{"formula": "ScNbP₂", "sg": "No. 160", "xc": "GGA-PBEsol", "energy of formation [eV/atom]": -1.29}
{"formula": "InGa₄As₂Sb₃", "sg": "No. 44", "case": "+1% biaxial strain parallel to (001)", "xc": "r²SCAN", "remark": "without LO-TO splitting", "top optical phonon [cm-1]": 246}
{"formula": "Cs₂RbAsF₆", "sg": "No. 225", "case": "-0.8% [110] uniaxial strain", "xc": "r²SCAN", "energy relative to the unstrained cell [meV/atom]": 0.107, "uniaxial stress, positive in tension [GPa]": -0.195}
{"formula": "VPd₇", "sg": "No. 139", "xc": "MEAM (force field)", "lowest optical phonon at the zone centre (negative if imaginary) [cm⁻¹]": 101.0}
{"formula": "SrCaHgF₆", "sg": "No. 44", "xc": "GGA-PBEsol", "static permittivity": 9.3}
{"formula": "Zr₂TiC₃", "sg": "No. 139", "xc": "GGA-PBEsol", "phonon-limited resistivity at 300 K [μΩ cm]": 22.6}
{"formula": "MgBeSn₂P₄", "sg": "No. 82", "xc": "MS1", "remark": "doubtful", "mean electron mass [m_e]": 0.27}
{"formula": "In₂AlP₃", "sg": "No. 156", "xc": "GGA-PBEsol", "remark": "without LO-TO splitting", "top optical phonon [cm-1]": 426}
{"formula": "Zr₂RuIn", "sg": "No. 123", "xc": "PET-OMat-S (machine-learned potential)", "bulk modulus [GPa]": 107}
{"formula": "CsTlTiCl₅Br", "sg": "No. 44", "xc": "SevenNet-0 (machine-learned potential)", "remark": "without LO-TO splitting", "top optical phonon [cm-1]": 298}
{"formula": "2H-CuAlO2", "sg": "P63/mmc", "case": "+2% biaxial strain in the (11-20) plane", "xc": "PET-OMat-S (machine-learned potential)", "energy relative to the unstrained cell [meV/atom]": 10.80, "mean in-plane stress, positive in tension [GPa]": 8.154}
{"formula": "LuHfGe₄", "sg": "No. 6", "xc": "r²SCAN", "density of states within about 0.4 eV of the Fermi level [states/eV per atom]": 0.269, "highest zone-centre vibration of the computed cell [cm⁻¹]": 245.5}
{"formula": "LiScCl₄", "sg": "No. 10", "xc": "optB88-vdW", "remark": "doubtful", "mean electron mass [m_e]": 1.53}
{"formula": "SrCa₃S₄", "sg": "No. 123", "xc": "vdW-DF2", "lowest optical phonon at the zone centre (negative if imaginary) [cm⁻¹]": 74.04}
{"formula": "LaNi₂PO", "sg": "No. 63", "xc": "HISS+SOC", "density of states within about 0.2 eV of the Fermi level [states/eV per atom]": 0.271}
{"formula": "BaPd₂Ga", "sg": "No. 166", "xc": "WC", "computed band gap [eV]": 0.00}